Q: What does r2SCAN with a full core hole give for an O atom (neighbours In at 2.07 Å (which has 6 O), In at 2.10 Å (5 O), In at 2.18 Å (5 O)) in a-InGaZnO4 obtained at a quenching rate of 3 K ps⁻¹ (quenched structure 2, no defects, broadening of 1 eV, energy axis shifted so the ZnO peak matches experiment) (remark: such values missed their lab check; a learned potential made the glass)?
A: The O K-edge XANES onset energy at σ = 0.25 Mb is 531.43 eV, the O K-edge XAS intensity-weighted average energy (IWAE, 528–548 eV) is 537.81 eV, the E_peak (O K-edge XAS, peak 1 of 2) is 533.0 eV and the O K-edge NEXAFS peak energy (2nd peak out of 2) is 535.9 eV.